At the r²SCAN level, V4Ru5Zn (P4/mmm, #123) shows an atomic volume of 13.4 Å3/atom. According to r2SCAN+rVV10, La3Zn4Si4 (Immm) has an atomic volume of 20.3 Å3/atom.